1. Zr5ZnSb3 (P63/mcm), (0001) surface, ending in Zr2Zn over Zr3Sb3 and, on the other side, ending in Zr3Sb3 over Zr2Zn: r²SCAN average surface energy of the two slab faces 1.53 J m⁻², mean tensile surface stress averaged over in-plane directions 1.8 N/m
2. titanium vanadium oxide (TiV15O24) (P1), (010) surface plane, a half layer of O termination above a half layer of V, a half layer of O, 2 O and TiV and, on the other side, a half layer of O termination above a half layer of V, a half layer of O, 2 V, 2 O, 2 O, 2 V, 2 O, 2 V, 2 O, 2 O, 2 V, 2 O and 2 V: r²SCAN average surface energy of the two slab faces 1.85 J m⁻², mean tensile surface stress averaged over in-plane directions -0.7 N/m
3. hafnium titanium antimonide (Hf3TiSb2) (Immm), (101) surface plane, Hf termination above Ti and, on the other side, Sb termination above Hf: r²SCAN average surface energy of the two slab faces 1.67 J m⁻², mean tensile surface stress averaged over in-plane directions 1.4 N/m
4. La2Pd3AuSn2 intermetallic (P3m1), (10-10) surface plane, a half layer of Sn termination above LaPd2 and, on the other side, a half layer of Sn termination above LaPdAu: r²SCAN average surface energy of the two slab faces 1.15 J m⁻², mean tensile surface stress averaged over in-plane directions 1.4 N/m